[PBE+D3(BJ)] SrH4O3 (space group Pmc21) (remark: doubtful): hole mass (harmonic mean over directions) = 3.106 m_e